DFT results

W₂ThO₈ (C2/c) by DFT-r2SCAN → magnetic moment 0.0 μB per atom